First-principles data

(100)-oriented ordered HgSe0.5Te0.5 surface (Pmn21), 13.4-Å-thick slab by HSE06 => calculated band gap 1.03 eV
Ti6IrBi (Pm-3), cobalt replacing iridium (Co_Ir), 1-in-4 replacement by r2SCAN => ΔE_sub 2.36 eV
(110)-oriented KNa2Sb surface (Fm-3m), 8.2-Å-thick slab by vdW-DF-cx => ionization potential (IP) 2.75 eV
TiPt4, (001) film, about 14 Å thick (on the ordered crystal's own axes), with Au for the outermost Pt by LDA => WF 5.27 eV
(11-20)-oriented Li2NbVSe4 surface (P-6m2), 3.4-Å-thick slab by r2SCAN => WF 4.81 eV
MgNi2O4 (I41/amd), gallium replacing magnesium (Ga_Mg), 1-in-4 replacement by B3LYP => calculated widest band gap in the vicinity of the Fermi level 0.754 eV, calculated HOMO-LUMO gap 0.000 eV, net magnetic moment of the simulation cell (spin only) 9 μB, maximum atom-resolved spin moment 1.145 μB
B8 barium oxide, lutetium replacing barium (Lu_Ba), 1-in-18 replacement by PBEsol (remark: doubtful) => ΔE_sub -0.49 eV
(010)-oriented Hf5C4N surface (Immm), 4.6-Å-thick slab by r2SCAN => calculated band gap 0.00 eV
Mo5B2P (I4/mcm) by HSE06 => atomic volume 12.2 Å³/atom
Na2AgSbCl6 (R3), neutral interstitial oxygen atom (O_i), 40-atom host supercell, chemical potentials taken from the elemental phases by HSE06 (remark: doubtful: it includes the strain energy of another functional's geometry) => defect formation enthalpy ΔHf 0.94 eV
Bi5Sb7 (Cm) by HSE06 (remark: doubtful: it includes the strain energy of another functional's geometry) => enthalpy of formation 0.00 eV/atom
(0001)-oriented Rh3In4 surface (R-3m), 7.2-Å-thick slab by MVS => WF 4.07 eV
zinc-blende InAs (F-43m), neutral In vacancy, 32-atom cell, As-rich by r2SCAN (remark: doubtful) => defect formation enthalpy ΔHf 2.77 eV
Ta5Mo4 (I4/mmm) by PBEsol => DOS near EF (about ±0.2 eV) 0.696 states/eV per atom
(001)-oriented Zr2CrN3 surface (Immm), 9.3-Å-thick slab by r2SCAN+rVV10 => DOS near EF (about ±0.2 eV) 0.282 states/eV per atom, spin polarization near the Fermi level 25.06 %, maximum atom-resolved spin moment 2.574 μB
Ga6PAs3Sb2 (C2), silicon replacing gallium (Si_Ga) (next to 2 As, 1 P and 1 Sb), 1-in-24 replacement by HSE06 (remark: doubtful) => ΔE_sub 1.72 eV